Compound, Space group, System, Theory, Remark, Result
ScCa3NP2, Immm, -, GGA-PBEsol, doubtful: the gap is so narrow that the bands may be inverted, hole eff. mass (directional harmonic avg.) 0.211 mₑ
Sc2In2AlN5, R3m, at 20 GPa, GGA-PBEsol, doubtful, hole eff. mass (directional harmonic avg.) 0.540 mₑ
ilmenite-type MgGeO3, -, "uniaxially strained by +1% along [0001], zero transverse strain", r2SCAN meta-GGA, -, hole eff. mass (directional harmonic avg.) 1.806 mₑ; E_strain 0.758 meV/atom; axial stress under uniaxial loading (tensile positive) 3.069 GPa
InCsSe, P4/nmm, -, DFT-LDA, doubtful, hole eff. mass (directional harmonic avg.) 0.872 mₑ
C6H5ClN2, P-1, -, DFT-LDA, doubtful, hole eff. mass (directional harmonic avg.) 4.327 mₑ
AlBiF6, R-3, -, r2SCAN meta-GGA, doubtful, hole eff. mass (directional harmonic avg.) 8.822 mₑ
KRbS5, Cm, -, GGA-PBEsol, -, hole eff. mass (directional harmonic avg.) 1.541 mₑ
PdK2F3Cl, Amm2, -, r2SCAN meta-GGA, doubtful, hole eff. mass (directional harmonic avg.) 1.711 mₑ
t-ZrO2, -, "[100], [001] shear strain component = +1.5%", vdW-DF, doubtful, hole eff. mass (directional harmonic avg.) 1.338 mₑ
VRb3Te4, I-43m, -, GGA-PBEsol, -, hole eff. mass (directional harmonic avg.) 0.691 mₑ; elastic stiffness coefficient c11 26.92 GPa; elastic stiffness coefficient c12 5.02 GPa; elastic stiffness coefficient c44 -3.70 GPa
InGeS3, C2/m, P = 1 GPa, rev-vdW-DF2, doubtful, hole eff. mass (directional harmonic avg.) 0.655 mₑ
C12H12S4, P21/c, -, SCAN, -, hole eff. mass (directional harmonic avg.) 0.868 mₑ